DFT results

VSnTlF6 (space group #1) was studied in r2SCAN+U, where its effective density of states at the valence band edge at 300 K equals 8.1e+20 per cm³, its valence-band separation Ev1 − Ev2 within the VBM spin channel equals 0.04 eV and its energy distance to the opposite-spin VBM equals 1.26 eV.
VIn3Na3Cl8 (space group #166) was studied in r2SCAN+U+rVV10, where its effective density of states at the valence band edge at 300 K equals 6.8e+20 per cm³, its valence-band separation Ev1 − Ev2 within the VBM spin channel equals 0.00 eV and its energy distance to the opposite-spin VBM equals 0.94 eV.
Within DFT (r2SCAN), MgCuNa2F6 (space group #14) is found to have an effective density of states at the valence band edge at 300 K of 2e+21 per cm³, a valence-band separation Ev1 − Ev2 within the VBM spin channel of 0.00 eV and an energy distance to the opposite-spin VBM of 0.72 eV.
Ni3Na3IO8 (space group #166) was studied in r2SCAN+U, where its effective density of states at the valence band edge at 300 K equals 1.2e+21 per cm³, its valence-band separation Ev1 − Ev2 within the VBM spin channel equals 0.00 eV and its energy distance to the opposite-spin VBM equals 0.46 eV.
Within r2SCAN+U, Ni2SrTeO6 (space group #146) is found to have an effective density of states at the valence band edge at 300 K of 1.1e+21 per cm³, a valence-band separation Ev1 − Ev2 within the VBM spin channel of 0.00 eV and an energy distance to the opposite-spin VBM of 0.11 eV.
Within r2SCAN+U, GaFeNiO4 (space group #74) is found to have an effective density of states at the valence band edge at 300 K of 3.2e+19 per cm³, a valence-band separation Ev1 − Ev2 within the VBM spin channel of 0.05 eV and an energy distance to the opposite-spin VBM of 0.74 eV.
V4GaTe4Se4 (space group #216) was studied in DFT (r2SCAN), where its effective density of states at the valence band edge at 300 K equals 1.9e+20 per cm³, its valence-band separation Ev1 − Ev2 within the VBM spin channel equals 0.82 eV and its energy distance to the opposite-spin VBM equals 0.59 eV.
Within r2SCAN+U+rVV10, cobalt tetrafluoroborate (space group #15) is found to have an effective density of states at the valence band edge at 300 K of 2.1e+21 per cm³, a valence-band separation Ev1 − Ev2 within the VBM spin channel of 0.00 eV and an energy distance to the opposite-spin VBM of 0.89 eV.
Within r2SCAN+U, Fe2PO4Cl (space group #15) is found to have an effective density of states at the valence band edge at 300 K of 7.3e+20 per cm³, a valence-band separation Ev1 − Ev2 within the VBM spin channel of 0.00 eV and an energy distance to the opposite-spin VBM of 0.08 eV.
Within DFT (r2SCAN), NaGdS2O8 (space group #11) is found to have an effective density of states at the valence band edge at 300 K of 6.9e+20 per cm³, a valence-band separation Ev1 − Ev2 within the VBM spin channel of 0.00 eV and an energy distance to the opposite-spin VBM of 0.01 eV.
Within r2SCAN+rVV10, Na3Pu2Cl8 (space group C2/m) is found to have an effective density of states at the valence band edge at 300 K of 5.3e+20 per cm³ and a valence-band separation Ev1 − Ev2 within the VBM spin channel of 0.31 eV.
Within DFT (r2SCAN), YSe3O9 (space group #9) is found to have an effective density of states at the valence band edge at 300 K of 5.2e+20 per cm³, a valence-band separation Ev1 − Ev2 within the VBM spin channel of 0.00 eV and an energy distance to the opposite-spin VBM of 0.21 eV.
CaMo2O4 (space group Cm) was studied in r2SCAN+U, where its effective density of states at the valence band edge at 300 K equals 1.4e+20 per cm³, its valence-band separation Ev1 − Ev2 within the VBM spin channel equals 0.13 eV and its energy distance to the opposite-spin VBM equals 0.19 eV.
AmLiCs2Br6 (space group #225) was studied in r2SCAN+rVV10, where its effective density of states at the valence band edge at 300 K equals 3.6e+20 per cm³, its valence-band separation Ev1 − Ev2 within the VBM spin channel equals 0.00 eV and its energy distance to the opposite-spin VBM equals 0.89 eV.
Within r2SCAN+rVV10, NpI4O12 (space group #86) is found to have an effective density of states at the valence band edge at 300 K of 2e+21 per cm³, a valence-band separation Ev1 − Ev2 within the VBM spin channel of 0.00 eV and an energy distance to the opposite-spin VBM of 1.26 eV.
Pu2YRb3O9 (space group #156) was studied in DFT (r2SCAN), where its effective density of states at the valence band edge at 300 K equals 6.1e+20 per cm³, its valence-band separation Ev1 − Ev2 within the VBM spin channel equals 0.03 eV and its energy distance to the opposite-spin VBM equals 0.96 eV.
Within r2SCAN+U, RuCr3Sr8O16 (space group #97) is found to have an effective density of states at the valence band edge at 300 K of 6.8e+19 per cm³, a valence-band separation Ev1 − Ev2 within the VBM spin channel of 0.17 eV and an energy distance to the opposite-spin VBM of 0.23 eV.
RhRb2Cl2F4 (space group #139) was studied in DFT (r2SCAN), where its effective density of states at the valence band edge at 300 K equals 2e+20 per cm³, its valence-band separation Ev1 − Ev2 within the VBM spin channel equals 0.00 eV and its energy distance to the opposite-spin VBM equals 0.22 eV.
6H-cesium nickel trifluoride (space group #194) was studied in r2SCAN+U, where its effective density of states at the valence band edge at 300 K equals 6.4e+20 per cm³, its valence-band separation Ev1 − Ev2 within the VBM spin channel equals 0.00 eV and its energy distance to the opposite-spin VBM equals 0.15 eV.
FrCr(SeO4)2 (space group R-3) was studied in r2SCAN+U, where its effective density of states at the valence band edge at 300 K equals 1.4e+21 per cm³, its valence-band separation Ev1 − Ev2 within the VBM spin channel equals 0.19 eV and its energy distance to the opposite-spin VBM equals 0.96 eV.
GdTlK2I6 (space group #5) was studied in r2SCAN+rVV10, where its effective density of states at the valence band edge at 300 K equals 2e+20 per cm³, its valence-band separation Ev1 − Ev2 within the VBM spin channel equals 0.15 eV and its energy distance to the opposite-spin VBM equals 0.03 eV.
Mn7H4P6O24 (space group #2) was studied in r2SCAN+U, where its effective density of states at the valence band edge at 300 K equals 3.6e+20 per cm³, its valence-band separation Ev1 − Ev2 within the VBM spin channel equals 0.23 eV and its energy distance to the opposite-spin VBM equals 0.13 eV.
Within r2SCAN+U, ZrCrCa2O6 (space group #14) is found to have an effective density of states at the valence band edge at 300 K of 5.8e+20 per cm³, a valence-band separation Ev1 − Ev2 within the VBM spin channel of 0.00 eV and an energy distance to the opposite-spin VBM of 0.81 eV.
O3-type sodium chromium disulfide (space group #166) was studied in DFT (r2SCAN), where its effective density of states at the valence band edge at 300 K equals 7.5e+20 per cm³, its valence-band separation Ev1 − Ev2 within the VBM spin channel equals 0.00 eV and its energy distance to the opposite-spin VBM equals 0.11 eV.
Within DFT (r2SCAN), Eu2Te4O11 (space group C2/c) is found to have an effective density of states at the valence band edge at 300 K of 8.8e+19 per cm³, a valence-band separation Ev1 − Ev2 within the VBM spin channel of 0.00 eV and an energy distance to the opposite-spin VBM of 0.09 eV.
UAg2Br6 (space group #148) was studied in r2SCAN+U, where its effective density of states at the valence band edge at 300 K equals 3.5e+20 per cm³, its valence-band separation Ev1 − Ev2 within the VBM spin channel equals 0.18 eV and its energy distance to the opposite-spin VBM equals 0.28 eV.
ScCuCe2S5 (space group #36) was studied in DFT (r2SCAN), where its effective density of states at the valence band edge at 300 K equals 4e+20 per cm³, its valence-band separation Ev1 − Ev2 within the VBM spin channel equals 0.00 eV and its energy distance to the opposite-spin VBM equals 0.12 eV.
C24H16CoN10Se2 (space group #2) was studied in r2SCAN+rVV10, where its effective density of states at the valence band edge at 300 K equals 1.2e+20 per cm³, its valence-band separation Ev1 − Ev2 within the VBM spin channel equals 0.32 eV and its energy distance to the opposite-spin VBM equals 0.32 eV.
Pu3BaK2O12 (space group #2) was studied in DFT (r2SCAN), where its effective density of states at the valence band edge at 300 K equals 8.3e+20 per cm³, its valence-band separation Ev1 − Ev2 within the VBM spin channel equals 0.39 eV and its energy distance to the opposite-spin VBM equals 0.53 eV.
Ca4YbO10B3 (space group #8) was studied in DFT (r2SCAN), where its effective density of states at the valence band edge at 300 K equals 4.6e+20 per cm³, its valence-band separation Ev1 − Ev2 within the VBM spin channel equals 0.21 eV and its energy distance to the opposite-spin VBM equals 0.38 eV.
FeBPO6H2 (space group #154) was studied in r2SCAN+U, where its effective density of states at the valence band edge at 300 K equals 9.5e+20 per cm³, its valence-band separation Ev1 − Ev2 within the VBM spin channel equals 0.00 eV and its energy distance to the opposite-spin VBM equals 1.30 eV.
Within DFT (r2SCAN), Ag2YF6 (space group #12) is found to have an effective density of states at the valence band edge at 300 K of 3.4e+20 per cm³, a valence-band separation Ev1 − Ev2 within the VBM spin channel of 0.30 eV and an energy distance to the opposite-spin VBM of 0.33 eV.